Simulation summary

Within r2SCAN, interstitial H adjacent to interstitial H in alpha-aluminium oxide (net charge +2 e) is found to have an atoms-in-molecules (AIM) charge of one oxygen atom 2.4 Å from the defect's center of -1.64 e, an atoms-in-molecules (AIM) charge of one aluminum atom 2.6 Å from the defect's center of 2.51 e, an atoms-in-molecules (AIM) charge of one aluminum atom 3.0 Å from the defect's center of 2.52 e, an atoms-in-molecules (AIM) charge of one oxygen atom 3.1 Å from the defect's center of -1.69 e, an atoms-in-molecules (AIM) charge of one oxygen atom 3.2 Å from the defect's center of -1.69 e and an atoms-in-molecules (AIM) charge of one oxygen atom 3.3 Å from the defect's center of -1.69 e.
Bi incorporated on the Zr sublattice in monoclinic zirconium oxide (charge +1, atom: O with 1 Bi at 2.14 Å and 3 Zr at 2.21 to 2.31 Å, 2.1 Å from the defect) was studied in r2SCAN, where its O Bader charge q (ground state) equals -1.25 e and its defect-induced change in the Bader charge on oxygen equals 0.11 e.
A surface O atom (bonded to H and Si, and to Mg of the adsorbate; 0.1 Å above the adsorbate-free surface's top heavy atom) beside intact adsorbed Mg(EtCp)2 on OH-terminated α-cristobalite SiO2(101) bearing 4.9 single Si–OH groups per square nanometer (areal coverage of 0.61 per square nanometer) was studied in r2SCAN on r2SCAN+rVV10 geometries, where its ground-state QTAIM charge of O equals -1.51 e and its Bader charge of O with the core hole (hole charge included) equals -0.97 e.
An O atom (bonded to C; accepting an H bond from O) of intact adsorbed CO2 on amorphous InGaZnO4 with a surface OH density of 6.9 nm⁻² (areal coverage of 0.86 per square nanometer) was studied in r2SCAN on r2SCAN+rVV10 geometries (remark: one small patch, and a learned potential made the glass; the surface is metastable, as it has a lower form; at best metastable, as a reacted form is lower; a bond of the surface opens), where its ground-state QTAIM charge of O equals -1.21 e, its Bader charge of O with the core hole (hole charge included) equals -0.68 e and its Bader electrons gained by the adsorbate upon core-hole creation (overestimates the charge transfer) equals 0.33.
Be incorporated on the Hf sublattice in monoclinic hafnium dioxide (#14) (net charge -2 e) was studied in r2SCAN, where its atoms-in-molecules (AIM) charge of one oxygen atom 3.4 Å from the defect's center equals -1.36 e, its atoms-in-molecules (AIM) charge of one hafnium atom 3.5 Å from the defect's center equals 2.63 e, its atoms-in-molecules (AIM) charge of one hafnium atom 3.6 Å from the defect's center equals 2.65 e, its atoms-in-molecules (AIM) charge of one hafnium atom 3.7 Å from the defect's center equals 2.65 e, its atoms-in-molecules (AIM) charge of one hafnium atom 3.8 Å from the defect's center equals 2.65 e and its atoms-in-molecules (AIM) charge of one oxygen atom 4.7 Å from the defect's center equals -1.30 e.
Within r2SCAN, Zn incorporated on the Y sublattice in bixbyite yttrium(III) oxide (net charge -1, on the yttrium lattice site with 6 Y–O bonds of 2.28 Å) is found to have a mean Bader charge per atom for 3 O atoms lying 2.2 Å from the defect center of -1.43 e, a mean Bader charge per atom for 3 O atoms lying 2.3 Å from the defect center of -1.43 e, a mean Bader charge per atom for 6 Y atoms lying 3.4 Å from the defect center of 2.20 e and a mean Bader charge per atom for 3 Y atoms lying 4.0 Å from the defect center of 2.20 e.
Within r2SCAN on r2SCAN+rVV10 geometries, a surface O atom (bonded to 3 In, and to Si of the adsorbate; 0.1 Å above the adsorbate-free surface's top heavy atom) beside the adsorbed product of the step SiMe3(NMe2) → SiMe3* + NMe2* on bare (111) surface of cubic bixbyite In2O3 (areal coverage of 0.56 per square nanometer) (remark: the product may have lower forms) is found to have a ground-state QTAIM charge of O of -1.47 e and a Bader charge of O with the core hole (hole charge included) of -0.90 e.